Co4IrZr (F-43m) by PET-OMat-S (machine-learned potential) (remark: without LO-TO splitting) → highest optical phonon frequency at Γ 333 cm^-1
Cr2CdSi2O8 (P-3c1) by PBE+U → computed lowest unoccupied minus highest occupied band energy on the Brillouin-zone sampling grid (can exceed the band gap, 0 if smaller than 0.1 eV) 2.07 eV
In2Cu2NiAuZr2 (P-4m2) by HSE06 → computed energy band gap 0.00 eV
La2SeH4 (R-3m) by GGA-PBEsol → computed minimum vertical band gap 1.874 eV